BeMn$_3$Se$_4$ in Cm was studied in hybrid DFT (HSE06), where its calculated bandgap energy equals 3.1 eV.
Within hybrid DFT (HSE06), InP in P4$_2$/mnm is found to have a calculated bandgap energy of 1.5 eV. In the lab, InP (phase not stated) shows a band gap of 1.42 eV (direct, extrapolated to 0 K (Varshni fit)).
Pd$_5$V in Cmmm was studied in PBEsol+SOC, where its calculated bandgap energy equals 0.0 eV.
InSb in I4$_1$/amd was studied in hybrid DFT (HSE06) (remark: doubtful: it relaxed to a cell whose proportions differ from the given one's by over 8%), where its calculated bandgap energy equals 0.0 eV. Measurements on InSb (cubic, F-43m) find a band gap of 0.18 eV (300 K).
Within hybrid DFT (HSE06), anticotunnite Li$_2$S (-1.5% biaxial strain in (100), no Poisson relaxation) is found to have a calculated bandgap energy of 4.9 eV.
Cl$_4$KPdRb in Pmmm was studied in DD-r2SCANH, where its calculated bandgap energy equals 5.6 eV.
O$_4$SiSn in I-4 (under uniaxial strain of -1.2% in the [100] direction) was studied in SCAN, where its calculated bandgap energy equals 3.9 eV.
La$_4$P$_3$Se in I4/mmm was studied in HSE12s, where its calculated bandgap energy equals 0.0 eV.
Within DFT (LDA), ZrSrSO6 in P312 (+3.6% shear strain between [11-20] and [0001]) is found to have a calculated bandgap energy of 2.3 eV.
GeS$_3$SnTe in P3m1 was studied in HSE06+D3(BJ), where its calculated bandgap energy equals 0.0 eV.
Ag$_3$Ba$_2$LiY$_2$ in I4mm (under uniaxial strain of -1.5% in the [001] direction) was studied in hybrid DFT (HSE06), where its calculated bandgap energy equals 0.0 eV.
Within M06-2X, CdCu$_2$S$_2$Se$_2$Sn in C2 (biaxially strained by -0.75% in the (001) plane) is found to have a calculated bandgap energy of 3.7 eV.
CaLiMg in I4mm was studied in DFT (r2SCAN), where its calculated bandgap energy equals 0.0 eV.
As$_2$Li$_4$Sr in R-3m was studied in DFT (PBEsol), where its calculated bandgap energy equals 0.8 eV.
Bi$_2$Hf$_3$P$_2$Ta in P3m1 was studied in SCAN+rVV10, where its calculated bandgap energy equals 0.0 eV.
Within hybrid DFT (HSE06), AlCuSTe in I2$_1$2$_1$2$_1$ is found to have a calculated bandgap energy of 1.8 eV.
GaIn$_2$N$_4$Sc in C2/m (biaxially strained by +1.5% in the (010) plane) was studied in DFT (PBEsol), where its calculated bandgap energy equals 0.8 eV.
Within hybrid DFT (HSE06), BrNTh in P4/nmm (biaxially strained by -0.5% in the (001) plane) (remark: doubtful: it relaxed to a cell whose proportions differ from the given one's by over 8%) is found to have a calculated bandgap energy of 3.8 eV.
Within GLLB-SC, As$_3$Ga$_5$Se$_3$ in Pmm2 is found to have a calculated bandgap energy of 1.3 eV. Experimentally, Ga2.5As1.5Se1.5 (alloy, sphalerite, F-43m) has a band gap of 1.6 eV (conductivity and Hall vs temperature).
Within DFT (r2SCAN), NbPd3 in P63/mmc is found to have a calculated bandgap energy of 0.0 eV.
In$_2$SSn$_2$Te$_4$ in P-3m1 was studied in DFT (LDA), where its calculated bandgap energy equals 0.0 eV.
Al$_2$InLi$_3$Y$_6$ in Immm was studied in hybrid DFT (HSE06), where its calculated bandgap energy equals 0.0 eV.
AuLiO$_4$Sr$_2$ in P4/mmm was studied in hybrid DFT (HSE06), where its calculated bandgap energy equals 3.0 eV.
CoGa$_2$Nb in P4/mmm (in the unit cell of VCoGa$_2$) was studied in hybrid DFT (HSE06), where its calculated bandgap energy equals 0.0 eV.
Within DFT (LDA), N$_3$Sc$_2$Y in P-3m1 is found to have a calculated bandgap energy of 0.0 eV.
SrCaTe2 in R-3m was studied in DFT (PBEsol), where its calculated bandgap energy equals 1.4 eV.
Within hybrid DFT (HSE06), IrSn in Pnma (in the unit cell of IrGe) is found to have a calculated bandgap energy of 0.0 eV.
As$_3$Sr in C2/m was studied in WC, where its calculated bandgap energy equals 0.0 eV.
Within HISS, AgCuGa$_2$S$_2$Te$_2$ in C2 (in the unit cell of AgCuIn$_2$S$_2$Te$_2$) is found to have a calculated bandgap energy of 1.5 eV.
uzonite (As$_4$S$_5$) (at 4 GPa) was studied in mTASK, where its calculated bandgap energy equals 2.2 eV.
MgNaAgSnS4 in I-4 (+2.4% uniaxial strain along [001], other dimensions held) was studied in WC, where its calculated bandgap energy equals 1.3 eV.
BeCd$_2$Te$_3$ in P3m1 (biaxially strained by +1.2% in the (0001) plane) was studied in GW (G0W0@r2SCAN), where its calculated bandgap energy equals 2.1 eV.